Calculations on a substitutional Tc impurity at the Ti site in rutile titania [#136] (charge +1, spin 1, about C2 symmetry, nucleus: Ti with 6 O at 1.93 to 1.99 Å, 3.58 Å from the atom with the most spin, mean of 2 alike) with HSE06 (remark: not checked against measurements) yield a ⁴⁷Ti QCC of -17.8 MHz and a nuclear quadrupole coupling asymmetry η of 0.29. With HSE06, we obtain for the Ti-Y pair (Ti_Hf–Y_Zr) in HfZrO4 (HZO) [#7] (polar orthorhombic phase, Hf and Zr in alternate (001) planes, charge 0, spin 1/2, about C1 symmetry, nucleus: Ti with 7 O at 1.93 to 2.29 Å, part of the defect, 2.03 Å from the atom with the most spin) (remark: not checked against measurements; a lower, rearranged state exists) a ⁴⁷Ti QCC of 34.2 MHz and a nuclear quadrupole coupling asymmetry η of 0.43. With PBEsol on HSE06 geometries, we obtain for Ti on Hf's site next to a vacancy of Si in HfSiO4 [I41/amd] (charge -1, spin 1/2, about C2v symmetry, nucleus: Ti with 6 O at 1.75 to 2.37 Å, part of the defect, 3.43 Å from the atom with the most spin) (remark: not checked against measurements) a ⁴⁷Ti QCC of -24.0 MHz. Calculations on a substitutional Pt impurity at the Ti site in antiferrodistortive strontium titanium oxide (charge -1, spin 1/2, about C1 symmetry, nucleus: Ti with 6 O at 1.79 to 2.03 Å, 3.93 Å from the atom with the most spin) with PBEsol on HSE06 geometries (remark: not checked against measurements; some of the distortion may be the host's own) yield a ⁴⁷Ti QCC of -24.9 MHz.